Calculated properties

crystal & symmetry & functional & theoretical E$_{gap}$ [eV] & observed \\
\hline
Ag$_2$FeSbO$_6$ & #14 & r2SCAN+U & 0.5 & - \\
KV$_5$Te$_8$ & #12 & DFT-HSE06 & 0.0 & - \\
B$_2$CS & #122 & DFT-HSE06 & 2.2 & - \\
Ca$_2$MgSbN & #123 & DFT-HSE06 & 0.0 & - \\
Rb2In3 & I4/mmm & DFT-r2SCAN & 0.3 & - \\
ordered Cs$_{0.5}$K$_{1.5}$AgAs & #6 & DFT-HSE06 & 1.6 & - \\
Ba$_4$Lu$_6$O$_{13}$ & #45 & DFT-HSE06 & 3.8 & - \\
Y$_2$Pd$_3$Al$_5$ & #36 & DFT-r2SCAN & 0.0 & - \\
CsNa$_2$NpF$_6$ & #146 & DFT-r2SCAN & 1.9 & - \\
Sr$_3$Ni$_2$O$_5$ & #71 & DFT-HSE06 & 2.3 & - \\
CuAu$_3$ZnGa & #11 & DFT-r2SCAN & 0.0 & - \\
Li$_2$AgNpCl$_8$ & #2 & r2SCAN+U & 0.6 & - \\
Mn$_4$Co$_3$Pt & #47 & DFT-r2SCAN & 0.0 & - \\
BaCu$_2$H$_4$ & #9 & DFT-HSE06 & 2.2 & - \\
ordered Ta$_{0.75}$Nb$_{0.25}$Fe$_2$ & #160 & DFT-r2SCAN & 0.0 & - \\
K$_2$LaSbTe$_4$ & #10 & DFT-HSE06 & 1.7 & - \\
CaYAuTe$_3$ & #11 & DFT-HSE06 & 0.8 & - \\
Rb6HgSe4 & P63mc & DFT-HSE06 & 2.2 & - \\
Ir$_2$NiGe & #69 & DFT-HSE06 & 0.0 & - \\
Cr$_2$P$_3$O$_{10}$ & #11 & DFT-HSE06 & 0.3 & - \\
SrZnF4 & I41/a & GW (G₀W₀@r2SCAN) & 9.8 & - \\
LuAgSn & #186 & DFT-r2SCAN & 0.0 & - \\
Ba$_2$HBr$_2$F & #115 & DFT-HSE06 & 4.9 & - \\
Y2O3 & P21/m & DFT-HSE06 & 4.3 & Y2O3 (Ia-3): band gap = 5.6 eV (approximate value) \\